Calculated properties

Al2PSb (Cm) | PBEsol | computed band gap 0.7 eV
rhombohedral Li₃AgCl₄ (lithium silver chloride) (R3m, #160), +1% biaxial strain in the (0001) plane | DD-PBE0 | computed band gap 6.1 eV